compound & space group & system & method & remark & result \\
\hline
the gas-phase dissociative ionization e⁻ + CoCp(CO)2 → CoCp(CO)⁺ + CO + 2 e⁻ & - & - & CCSD(T)//ωB97X-D3(BJ) & not checked against measurements; some of this molecule's thresholds have a large triples correction; a ground state's spin is unsure & thermodynamic threshold energy at 0 K 9.34 eV \\
rutile TiO2 with 1 Zn for Ti and 1 W for Ti in 8 formula units & - & lowest arrangement found, stress-free, space group P1, the ideal rutile cell's axes a ≤ b & DFT (PBEsol) & not checked against measurements; functionals give different space groups; the cell is polar, so this may be a frozen ferroelectric's response; undoped rutile TiO2 comes out much too soft; includes local shifts around the defects & polarization P from ionic displacements and formal charges 9.7 μC cm⁻² \\
TiSi2 & No. 70 & interstitial cobalt atom & optB86b-vdW on r2SCAN geometries & not checked against measurements & E_sol(Co) vs. bulk Co 0.60 eV \\
gas-phase dissociative electron attachment e⁻ + GeH2Et2 → GeH2Et + C2H5⁻ & - & - & PBE0-D3(BJ)//ωB97X-D3(BJ) & not checked against measurements & thermodynamic threshold energy at 0 K 3.46 eV \\
alpha-quartz SiO2 & P3221 & Mg on Si's site, net spin 0 μB at charge 0 and 1 μB at charge -1 & HISS & it has rearranged away from the named sites; a lower electronic state was found; such values missed their lab check & structural relaxation energy of the q = 0 state from the atomic positions of the q = -1 state 3.30 eV; structural relaxation energy of the q = -1 state from the atomic positions of the q = 0 state 6.22 eV \\
Mo & No. 229 & [-111]-oriented step edge on the (211) face, unreconstructed monolayer-high step modeled by a (523) vicinal slab with 11.1 Å terraces, site-averaged over Mo having 12 neighbors within a radius of 3.25 Å & DFT (PBEsol) & - & atomic shift from the bulk-truncated position perpendicular to the vicinal plane (positive toward the vacuum) 0.03 angstrom; average relative bond-length change Δd/d_bulk -0.8 %; occupied d-band center relative to the Fermi level -2.58 eV \\
cyclo[C(O)CH2CHCHCHCH2CH2CH] adsorbed on Cu(111) & - & - & rev-vdW-DF2 & - & net charge of the adsorbed species by Bader analysis -0.75 e; adsorption-induced work function change at a coverage of one adsorbate per 0.9 nm² -1.07 eV; maximum harmonic vibrational wavenumber of the adsorbate 2992 cm^-1 \\
the reaction HI* + O* → OH* + I* on Si-terminated TaSi2(10-12) & - & - & harmonic transition-state theory on RPBE//rev-vdW-DF2 & the surface itself rearranges & log10 of the forward rate constant in site⁻¹ s⁻¹ at 200 °C and unit coverages 10.7; log10 of the forward rate constant in site⁻¹ s⁻¹ at 300 °C and unit coverages 11.0; log10 of the forward rate constant in site⁻¹ s⁻¹ at 400 °C and unit coverages 11.2; log10 of the reverse rate constant in s⁻¹ at 300 °C, per site at unit coverages 6.9 \\
SiMe3(OH) adsorbed on Si0.5Ge0.5(100)-(2×1), with one H on each dimer atom & - & associative (non-dissociative) adsorption at 0.82 nm⁻² & r2SCAN+rVV10 & not checked against measurements; one random arrangement of the alloy & adsorption energy, defined as E(adsorbate/surface) − E(surface) − E(free adsorbate) -0.39 eV \\
a-InGaZnO (In:Ga:Zn = 3:1:1) & - & In atom (bonded to 5 O at 2.09 to 2.36 Å), quenched, defect-free, sample ID 4 & HSE06 on r2SCAN geometries & such values missed their lab check, which had only other elements; a learned potential made the glass & ¹¹⁵In NQCC (C_Q) 131 MHz \\
hydroxylated alpha-Al2O3 (0001) surface with 15.3 bridging OH groups per square nanometre & - & reaction O-H* + Ir(acac)3 → O-Ir(acac)2* + Hacac (first ligand exchange), surface supercell of 1.37 nm² & RPBE//r2SCAN+rVV10 & r2SCAN+rVV10 missed its lab check on barriers; a higher saddle may lie on the way; a structure isn't fully relaxed; crowded by its periodic images & energy of the transition state above the separated reactants 3.48 eV \\
CuAu-type LiBi & - & geometry optimized at the r²SCAN level & HSE06 hybrid DFT & - & vF (Fermi-surface average) 16.4 ×10⁵ m/s \\